Calculated properties

With r²SCAN, we obtain for a Ga atom (bonded to 5 O; 3.94 Å from the defect) at an O vacancy holding one H (charge +1; as H on metal; the missing O was bonded to 2 In and 1 Ga; nearest metals Ga at 1.9 Å, In at 2.2 Å, In at 2.4 Å, Ga at 3.0 Å and Ga at 3.4 Å) in amorphous In-Ga-O with In:Ga = 1:2 (remark: such values missed their lab check; a learned potential made the glass; the sign means little, as η is near 1) a quadrupole interaction constant C_Q of the ⁷¹Ga nucleus of -17.7 MHz and an EFG asymmetry parameter η of 0.94.
With r2SCAN+rVV10 on rescaled PBEsol geometries, we obtain for an atomic O adsorbate on the (111)-oriented surface of nickel [Fm-3m, no. 225] (unreconstructed, with the A step (close-packed, with a square microfacet), on the vicinal (557) surface with terraces 12.0 Å wide, one O per 7.3 Å of step, with O at the step, in an hcp hollow, bonded to 2 Ni of the step's edge and 1 Ni of the terrace) a magnetic moment on the O atom of 0.2 Bohr magnetons.
With r²SCAN, we obtain for O at the Σ5 (310)[001] symmetric tilt grain boundary in bcc Mo (most stable site, one solute atom per 0.78 nm²) a shortest O-Mo distance from the solute of 2.11 Å, a QTAIM charge of the O solute of -1.26 e and a V_Vor(O solute) of 11.0 Å3.
With r2SCAN+rVV10, we obtain for three-coordinated Si bonded to one Ge, one O and one Si near the interface of HfO2/SiO2 on Si0.75Ge0.25(001) biaxially strained to Si (0.6 Å into the Si0.75Ge0.25 from interface 1, the upper (001) face of Si0.75Ge0.25 against SiO2, total charge 0, reaction: Si• + HF → Si-F + H) (remark: one path at one site in one model; the released atom ends up bonded, not free; the reactants have a lower arrangement; not checked against measurements) an IS energy referenced to the separated reactants, neutral dangling bond and gas-phase HF of -0.36 eV.
Calculations on atomic carbon on Ir(100) (1.7 C atoms/nm², most stable site) with rev-vdW-DF2 (remark: the real surface reconstructs, unlike this one) yield a maximum host-atom displacement of 0.09 Å and an elastic energy of the host crystal of 0.28 eV.
With ωB97M-V/SMD//B3LYP-D4, we obtain for the attack of the F⁻ ion on Si(SiH3)3–Cl (a cluster mimicking halogen-etched silicon) with Si–Cl bond cleavage under aqueous conditions (2 further explicit waters, etchant at 1 mol/L, associative path) (remark: this method missed its lab check; no saddle was found, so a constrained structure stands in for it) a ΔG of TS2 vs. separated reactants (Si–Cl cleavage, 25 °C) of 3.0 kJ/mol.
With r2SCAN with semicore states, we obtain for an O atom (bonded to 4 In at 2.15 to 2.19 Å) in amorphous In2O3 (defect-free, quenched sample 1) (remark: such values missed their lab check; a learned potential made the glass) a ¹⁷O quadrupolar coupling constant C_Q of 2.30 MHz.
Calculations on O diffusion along the coincidence interface of Rh(111) with two sheets of graphene (matched at 13:16 surface cells, rotated by 13.9°, graphene strained by -1.6% and -1.6%) with RPBE+D4 (remark: the same calculation in r2SCAN missed its lab check; an idealized interface; its dispersion energy is unsure) yield a Q = E_f + Em along [-101] (E_f = 0 if no defect must form) of 0.86 eV, a Q = E_f + Em along [1-21] (E_f = 0 if no defect must form) of 0.86 eV, a minimum activation energy over directions, referenced to bulk diffusion of -0.58 eV and a segregation-corrected activation energy difference, Qgb + E_seg − Q_bulk (easiest direction) of -3.91 eV.
Calculations on H2* → 2 H* on O-precovered Ru(0001) (7.9 O/nm²) (1.02 nm² cell) with harmonic transition-state theory on rev-vdW-DF2 (remark: this method missed its lab check on clean surfaces' barriers) yield a log10(kf/s⁻¹) at 200 °C of 11.9, a log10(kf/s⁻¹) at 300 °C of 12.1, a log10(kf/s⁻¹) at 400 °C of 12.2, a log₁₀(k_−1/s⁻¹), reverse step, per site with θ = 1 for each reacting adsorbate, T = 300 °C of 11.3 and a log10 of the reactive sticking coefficient at 300 °C, neglecting site blocking by the layer of -0.3.
Calculations on an O atom (bonded to 1 In, 1 Ga and 2 Zn; 3.08 Å from the defect) at interstitial H (charge -1; as H on metal; nearest metals Zn at 1.6 Å, Zn at 1.7 Å, In at 2.6 Å, Ga at 2.9 Å and Zn at 3.2 Å) in amorphous InGaZnO_x (In/Ga/Zn molar ratio 2/1/1) with LAK on r2SCAN geometries (remark: such values missed their lab check; a learned potential made the glass; usually not the lowest form at this charge; includes a lasting rearrangement of the glass; the sign means little, as η is near 1) yield a ¹⁷O quadrupolar coupling constant C_Q of -3.52 MHz.
Calculations on In in place of one W atom 4.6 Å below the W(100) surface with BEEF-vdW on rescaled rev-vdW-DF2 geometries (remark: the same calculation in rev-vdW-DF2 missed its lab check on pure metals) yield an E_form(In_W) with respect to InH3(g) − 3/2 H2(g) and solid W of 0.38 eV.
Calculations on a C atom (bonded to H and 2 C; one of 3 alike) of gaseous tris(acetylacetonato)iridium (Ir(acac)3) (isolated molecule) with PBEsol ΔSCF on r2SCAN+rVV10 geometries (remark: its lab check passed, but lacked some of these elements) yield a C 1s CEBE (vs. vacuum, calibrated to one measured line) of 289.29 eV and a C 1s BE shift from C with 4 bonded H neighbors in CH4 vapor of -1.55 eV.